## orthorhombic Si2CN4 (silicon carbodiimide nitride) in Aea2, #41, Cd-on-Si substitution (CdSi)
r²SCAN results
remark: this charge state isn't settled
nearest-neighbour Cd–C distance, charge state +2: 2.12 Å
magnitude of the Cd displacement from its lattice site for defect charge +2: 1.12 Å
nearest-neighbour Cd–N distance, charge state -1: 2.12 Å
magnitude of the Cd displacement from its lattice site for defect charge -1: 0.41 Å
nearest-neighbour Cd–N distance, charge state -2: 2.12 Å
magnitude of the Cd displacement from its lattice site for defect charge -2: 0.51 Å